Simulation summary

compound & space group & system & theory & remark & result \\
\hline
Fe2Co4InSb & R-3m & - & DFT-PBE & doubtful & DOS near EF (about ±0.4 eV) 0.694 states/eV per atom; spin polarization P close to the Fermi level -47.37 % \\
Nb2AlC MAX phase & P63/mmc & neutral missing C atom, 32-atom cell & DFT-PBEsol & - & DOS near EF (about ±0.4 eV) 0.431 states/eV per atom \\
Hf4AgZnAl4Ga2 & P-1 & - & PW91 & - & DOS near EF (about ±0.4 eV) 0.539 states/eV per atom \\
Ti2NbTa2C5 & Cm & neutral Nb-on-Ti antisite (site 1 of 2), 30-atom cell & DFT (r2SCAN) & - & DOS near EF (about ±0.4 eV) 0.299 states/eV per atom \\
NbMoS4 & - & Bi at the Mo position in a sheet, under -1% of biaxial strain in its plane, 25% Bi & revPBE & - & DOS near EF (about ±0.4 eV) 0.358 states/eV per atom \\
HfZr2NbN4 & P-6m2 & C at the N position (next to 3 Nb and 3 Zr), 1 in 16 & DFT-PBEsol & - & DOS near EF (about ±0.4 eV) 0.310 states/eV per atom \\
L10 PdZn & P4/mmm & - & DFT-PBEsol & - & DOS near EF (about ±0.4 eV) 0.234 states/eV per atom \\
pyrite-type NiS2 & - & Pt at the Ni position, 1 in 8 & SCAN & - & DOS near EF (about ±0.4 eV) 0.301 states/eV per atom; spin polarization P close to the Fermi level -64.44 %; total spin moment ms of the cell 11.99 μB; largest atomic spin magnetic moment 1.357 μB \\
Ti3MoN2 & Imm2 & neutral B interstitial, under -3% of biaxial strain in the (001) plane ({001} on the underlying tetragonal axes), 30-atom cell & DFT (LDA) & - & DOS near EF (about ±0.4 eV) 0.599 states/eV per atom \\
Ag & Fm-3m & - & PW91 & doubtful & DOS near EF (about ±0.4 eV) 0.273 states/eV per atom \\
hexagonal antiperovskite LiBa3N & - & - & DFT-PBEsol & - & DOS near EF (about ±0.4 eV) 0.831 states/eV per atom \\
Co10AgPd3 & Pm & - & DFT (LDA) & - & DOS near EF (about ±0.4 eV) 1.112 states/eV per atom; spin polarization P close to the Fermi level -63.92 %; largest atomic spin magnetic moment 1.738 μB \\
Ti2CrN3 & Immm & - & DFT (LDA) & - & DOS near EF (about ±0.4 eV) 0.402 states/eV per atom; spin polarization P close to the Fermi level -6.19 %; largest atomic spin magnetic moment 2.197 μB \\
ZrTi2Ta2N5 & Immm & - & AM05 & - & DOS near EF (about ±0.4 eV) 0.423 states/eV per atom \\
TiVCo2Si2 & Pmn21 & - & PW91 & - & DOS near EF (about ±0.4 eV) 0.808 states/eV per atom \\
Mo3TaS6Se2 & P3m1 & neutral Se-on-S antisite (site 1 of 6), 36-atom cell & vdW-DF & - & DOS near EF (about ±0.4 eV) 0.179 states/eV per atom \\